Crystal; Space group; System; Method; Result
Zn₂CdS₃; I4̄m2; +3% biaxial strain in the (001) plane, other dimensions held; vdW-DF-cx; "E_strain 16.30 meV per atom; mean in-plane stress (negative in compression) 3.711 GPa"
ordered Zr₀.₇₅Ti₀.₂₅N; Pmm2; -; SevenNet-0 (machine-learned potential); average volume per atom 12 Å³/atom
ZrSrF₆; Fm3̄m; -; r2SCAN; "lowest Γ-point phonon frequency excluding acoustic modes (imaginary reported as negative) 21.16 cm-1; mean high-frequency relative permittivity 1.840; zero-frequency electronic refractive index (directional average) 1.356; refractive index difference n_e − n_o 0.000"
AlZnIr₂; Fm3̄m; -; r2SCAN; "mean density of states in a window of roughly ±0.2 eV centred on E_F 0.230 states/eV per atom; average v_F 10.42 10⁵ m/s; isotropically averaged Drude plasma energy 7.058 eV; bulk resistivity × MFP, directional mean 10.71 10⁻¹⁶ Ω m²"